Calculated properties

r2SCAN meta-GGA gives lead zirconium oxide (PbZrO3) [R-3c] a calculated lowest direct bandgap of 3.20 eV. r2SCAN meta-GGA gives Li2ReRu2Rh3 [P3m1] a ρ_calc of 10.79 g/cm³, a cohesive energy of the solid of 5.03 eV per atom and a DOS at the Fermi level of 0.868 per eV per atom. r2SCAN, from the optical spectrum gives CaYPd2 [Fm-3m] a free-carrier plasma frequency ωp of 5.79 eV. Boltzmann equation in r2SCAN gives gudmundite (FeSbS) an average lattice thermal conductivity at 300 K (r2SCAN) of 16.5 W m⁻¹ K⁻¹. r2SCAN meta-GGA predicts that YBeAl3 [I4mm] has a r2SCAN electron-phonon resistivity at 300 K in the lowest-resistivity direction of 23.34 micro-ohm cm, a ρ_max/ρ_min over crystal directions in r2SCAN of 1.18, an electrical resistivity due to phonon scattering at 77 K, calculated with Ziman's formula and the r2SCAN functional of 2.75 micro-ohm cm, a temperature coefficient of the phonon-limited resistivity at 300 K of 0.40 % per K, a r2SCAN Drude scattering time τ at 300 K of 17.7 fs and an intraband plasma energy at the r2SCAN level of 3.36 eV. HSE06 hybrid DFT predicts that Cs3CaF5 [Immm] has a calculated band-gap energy of 7.61 eV. r2SCAN+rVV10 predicts that NaCu2TaSe4 [P-42m] has a magnetic moment per atom of 0.00 μ_B/atom. the Bethe-Salpeter equation (on r2SCAN's bands) gives Cd3SCl4 [P3m1] a BSE-calculated electron–hole binding energy of the lowest-lying spin-singlet exciton of 0.349 eV. DD-r2SCANH with spin-orbit coupling gives hexagonal lanthanum tribromide a calculated band-gap energy of 5.38 eV. Measurements on LaBr3 (P63/m) find a band gap of 5.3 eV. DFT (PBEsol) gives LuMg2Ni [Fm-3m] a volume of 18.4 Å³/atom. G0W0@r2SCAN gives Zn3InGaS5 [R3m] (start: r²SCAN) a G0W0-corrected r2SCAN minimum direct band gap of 2.36 eV and a r2SCAN-based G0W0 direct–fundamental gap difference of 0.84 eV. r2SCAN meta-GGA predicts that Rh3CdIn2 [P4/mmm] has a ΔEf of -0.44 eV per atom. r2SCAN meta-GGA predicts that Zr2Pd2GaBi [I-42d] has a magnetic moment per atom of 0.00 μ_B/atom. r2SCAN meta-GGA predicts that zirconium(IV) fluoride (ZrF4) [C2/c] has a high-frequency dielectric constant of 2.71, a frequency of the softest optical mode at the Brillouin-zone center of 86 cm^-1, a top of the phonon spectrum at Γ with the LO–TO correction applied of 690 cm^-1 and a mean polar phonon frequency of 215 cm^-1. r2SCAN meta-GGA gives krauskopfite (BaSi2O4(OH)2·2H2O) a magnetic moment per atom of 0.00 μ_B/atom. r2SCAN+rVV10 gives KMnAs [P4/nmm] a m*_DOS,e of 3.53 m_0, an effective electron mass mn* in the direction of lowest mass of 1.30 m_0, an effective electron mass mn* in the direction of largest mass of 1.44 m_0, an interband spacing to the next-higher band at the electron band edge of 0.28 eV, a hole density-of-states effective mass of 2.83 m_0 and a hole effective mass in the lightest direction of 0.49 m_0. anisotropic Eliashberg theory in PBEsol gives Sc2Tc3Ru [R-3m] an anisotropic Eliashberg Tc of 9.5 K. r2SCAN meta-GGA gives LiCaFeAs2 [P2_1/c] a largest principal effective mass of holes of 3.14 m_0, an energy separation between the highest and second-highest valence bands at the VBM k-point of 0.17 eV, a smallest vertical gap to the next band up among states near the conduction band edge of 0.03 eV, a minimum splitting between the top two valence bands near the VBM of 0.00 eV, an energy of the lowest opposite-spin conduction state above the conduction band minimum of 0.00 eV and a splitting between the spin-up and spin-down valence band maxima of 0.00 eV. r2SCAN meta-GGA gives LiMg2In [F-43m] a ρ_calc of 3.42 g/cm³, a cohesive energy of the solid of 2.03 eV per atom and a DOS at the Fermi level of 0.281 per eV per atom. DFT (PBEsol) gives Lu2Rh2Pb [Cmmm] a ρ_calc of 12.04 g/cm³ and a DOS at the Fermi level of 0.60 per eV per atom. r2SCAN meta-GGA predicts that K4ZnAs2 [R-3m] has a ρ_calc of 2.42 g/cm³, a signed distance to the hull of all other phases (positive above) of -65 meV per atom and a cohesive energy of the solid of 2.11 eV per atom. Boltzmann equation in PET-MAD, on a structure that the potential relaxed and DFT didn't predicts that Sr2BiVO6 [Cmc2_1] (temperature: 300) has a coherence fraction κC/κL at 300 K (MLIP, BTE) of 17 %, a MLIP-BTE ratio of four-phonon to total scattering for heat-conducting modes at T = 300 K of 12 % and a mean free path above which phonons carry half of the heat at 300 K (Boltzmann transport, machine-learned potential) of 15.7 nm. r2SCAN+rVV10, averaged at 300 K gives ThAsBr [Pmmn] an avg. mh* of 0.42 m_0. r2SCAN+U gives bixbyite-type chromic oxide a magnetic moment per atom of 1.20 μ_B/atom. a calculation of effective masses (r2SCAN on HSE06's structure, without spin-orbit coupling) predicts that LN-type zinc tin trioxide has a hole effective mass in the lightest direction of 2.76 m_0, a largest principal effective mass of holes of 6.20 m_0, an energy separation between the highest and second-highest valence bands at the VBM k-point of 0.00 eV, a smallest vertical gap to the next band up among states near the conduction band edge of 4.44 eV, a minimum splitting between the top two valence bands near the VBM of 0.00 eV and an energy of the lowest opposite-spin conduction state above the conduction band minimum of 0.00 eV. r2SCAN meta-GGA predicts that Lu3Ag2AuO6 [C2/m] has a signed distance to the hull of all other phases (positive above) of 18 meV per atom. r2SCAN meta-GGA predicts that SrSn5 [Immm] has a magnetic moment per atom of 0.00 μ_B/atom. DFT (PBEsol) predicts that Ti2InC [P63/mmc] has a square-wire resistivity ρ (w = 8 nm, T = 300 K) of 18.3 micro-ohm cm. r2SCAN+rVV10 predicts that zinc phosphorus triselenide (Zn2P2Se6) [C2/m] has a ρ_calc of 4.82 g/cm³, a signed distance to the hull of all other phases (positive above) of -12 meV per atom and a cohesive energy of the solid of 3.05 eV per atom. r2SCAN meta-GGA predicts that CuC4N3 [Ima2] has a volume of 14.2 Å³/atom. r2SCAN+rVV10 predicts that ScInOCl2 [Cmcm] has a ρ_calc of 3.59 g/cm³, a signed distance to the hull of all other phases (positive above) of 111 meV per atom and a cohesive energy of the solid of 4.77 eV per atom. r2SCAN meta-GGA gives SrPd2Si2 [I4/mmm] a fraction of incident solar radiation absorbed by a flat surface of 36 %, a −ε1/ε2 at 633 nm of 1.00, a R at 633 nm of 67 % and a T_vis (daylight, 10 nm thick film) of 51 %.